Simulation summary

Formula, Symmetry, Method, Bulk modulus [GPa]
titanium monosilicide, #62, r2SCAN, 155